Calculated properties

| compound | symmetry | system | method | remark | work function [eV] |
|---|---|---|---|---|---|
| Pt6Ga8Si | R-3 | (10-11) surface, 11.7 Å film | HSE12s | - | 4.7 |
| MnFeNi2 | Pmmm | (110) surface, 6.0 Å film | GGA-PBEsol | not the ground state | 4.8 |
| Sc4Zr5(1 1 0) surface | No. 139 | 13.5-Å-thick slab | HSE | - | 2.9 |
| MnCo4(1 1 0) surface | No. 87 | 11.6-Å-thick slab | r2SCAN+rVV10 | - | 4.6 |
| PtAg3(0 1 0) surface | No. 12 | 5.7-Å-thick slab | r2SCAN+SOC | - | 4.4 |
| Heusler TmPd2Sn(1 1 0) surface | - | 4.7-Å-thick slab | PBEsol+U | - | 3.0 |
| Sc2InN3 | P4/nmm | (100) surface, 8.0 Å film | r²SCAN | - | 3.6 |
| Sc5NO5(1 0 0) surface | No. 12 | 14.0-Å-thick slab | HSE | - | 2.5 |
| BaV2CoO8(10-10) surface | No. 147 | 8.9-Å-thick slab | GGA-PBEsol | doubtful | 6.7 |
| V2FePt3 | - | (010) film, about 11 Å thick ({110} on the underlying tetragonal axes) | GGA-PBEsol | not the ground state; doubtful | 4.9 |
| Sr2PdAg | - | film with its surfaces parallel to the (110) planes, approximately 13 Å thick, with Li on the outermost Ag sites | HSE | - | 2.6 |
| VPd2Cu | - | (110) film, about 8 Å thick, with Au for the outermost Cu | GGA-PBEsol | - | 5.0 |
| TaPt | P4/nmm | (110) surface, 11.8 Å film | GGA-PBEsol | - | 4.8 |
| ScZrP2(11-20) surface | No. 166 | 3.7-Å-thick slab | r²SCAN | - | 3.7 |
| LaIn3Bi2(0 0 1) surface | No. 15 | 18.4-Å-thick slab | r²SCAN | - | 4.0 |
| C14 CeOs2 | P63/mmc | (10-10) surface, 9.2 Å film | GGA-PBEsol | - | 3.2 |
| CoZnSn | - | (100) film, about 10 Å thick (on the ordered crystal's own axes) | GGA-PBEsol | - | 4.5 |
| Rh4Pt5(1 0 0) surface | No. 139 | 8.2-Å-thick slab | r2SCAN+D3(BJ)-ATM | - | 4.8 |
| Sc2RhZn | P4/mmm | (110) surface, 9.1 Å film | GGA-PBEsol | - | 3.8 |
| Fe2Co(11-20) surface | No. 187 | 6.1-Å-thick slab | r²SCAN | doubtful | 3.8 |
| LaCo2As2 | I4/mmm | (101) surface, 7.5 Å film | optB86b-vdW | - | 4.4 |
| Mg2CoSn(0001) surface | No. 194 | 8.6-Å-thick slab | HSE | - | 3.0 |
| Mg4SnSb | P4/mmm | (101) surface, 11.8 Å film | LDA | - | 3.1 |
| Ti4CrPd3 | P4/mmm | (110) surface, 6.2 Å film | GGA-PBEsol | - | 4.3 |